Calculations on the ligand transfer O* + Hhfac → O-H* + hfac*, which hands hfac to a top Sn atom (originally bonded to 5 O) on uncovered (110) surface of SnO2 in the rutile structure (1.29 nm² supercell) with r2SCAN+rVV10 (remark: sensitive to the slab's thickness) yield a O-Sn distance at the transition state (a bond that the reaction forms) of 2.36 Å, a H-O distance at the transition state (a bond that the reaction forms) of 2.19 Å, a H-O distance at the transition state (a bond that the reaction breaks) of 0.99 Å and a lower bound on the transition state's imaginary frequency of 212 cm-1.